DFT results

stannite CZTS; r2SCAN meta-GGA; relative total energy (Pmn21 phase taken as zero) -5.69 meV/atom
2H-tungsten ditelluride; MACE-MPA-0 (machine-learned potential) (remark: doubtful: it includes the strain energy of another functional's geometry); relative total energy (Pmn21 phase taken as zero) 29.05 meV/atom
Ga2NAs in P-4m2; rSCAN (remark: doubtful: it includes the strain energy of another functional's geometry); relative total energy (Pmn21 phase taken as zero) 103.1 meV/atom
CaMgF4 in Cmcm; GGA-PBEsol (remark: doubtful: it includes the strain energy of another functional's geometry); relative total energy (Pmn21 phase taken as zero) -11.79 meV/atom